First-principles data

| Formula | System | Theory | Remark | Highest harmonic wavenumber of H [cm-1] | net Bader charge of H [e] |
|---|---|---|---|---|---|
| O vacancy with one H inside, in amorphous InZnO (cation ratio In:Zn = 1:3) | q = -1, H–Zn = 1.62 Å, H–In = 1.96 Å, nearest O at 2.60 Å from H | DFT (r2SCAN) | a learned potential made the glass; this method's wavenumbers just missed their lab check | 1690 | -0.45 |
| an O vacancy holding one H in amorphous InGaZnO4 | charge +1, with H bonded to Ga at 1.73 Å, In at 2.11 Å, In at 2.45 Å, and 2.56 Å from the nearest O | DFT (r2SCAN) | a learned potential made the glass; this method's wavenumbers just missed their lab check | 1402 | -0.51 |
| interstitial H in amorphous In-Ga-Zn oxide (In:Ga:Zn = 4:2:3) | charge -1, with H bonded to Zn at 1.76 Å, In at 1.87 Å, and 2.61 Å from the nearest O | DFT (r2SCAN) | a learned potential made the glass; this method's wavenumbers just missed their lab check | 1560 | -0.45 |
| O vacancy with one H inside, in amorphous InGaO (cation ratio In:Ga = 1:2) | +1 charge state, H–Ga bond lengths 1.54 Å and 2.11 Å, shortest H···O distance 2.37 Å | DFT (r2SCAN) | a learned potential made the glass; this method's wavenumbers just missed their lab check | 2006 | -0.43 |
| H at an interstitial site in amorphous In-Ga-Zn oxide (In:Ga:Zn = 1:3:2 at. ratio) | total charge -1, r(Ga–H) = 1.57 Å, r(H···O) = 2.54 Å to the nearest O | DFT (r2SCAN) | a learned potential made the glass; this method's wavenumbers just missed their lab check | 1873 | -0.44 |
| an O vacancy holding one H in amorphous In-Ga-Zn oxide (In:Ga:Zn = 3:1:2) | charge -1, with H bonded to Zn at 1.67 Å, In at 1.81 Å, and 2.48 Å from the nearest O | DFT (r2SCAN) | a learned potential made the glass; this method's wavenumbers just missed their lab check | 1778 | -0.46 |
| H at an interstitial site in amorphous In-Ga-Zn oxide (In:Ga:Zn = 3:1:1 at. ratio) | -1 charge state, H–In bond lengths 1.80 Å and 2.17 Å, shortest H···O distance 2.46 Å | DFT (r2SCAN) | a learned potential made the glass; this method's wavenumbers just missed their lab check | 1534 | -0.45 |
| hydrogen interstitial (H_i) in amorphous In-Si oxide with In:Si = 5:1 | -1 charge state, H–In bond lengths 1.79 Å and 2.35 Å, shortest H···O distance 2.50 Å | DFT (r2SCAN) | a learned potential made the glass; this method's wavenumbers just missed their lab check | 1555 | -0.41 |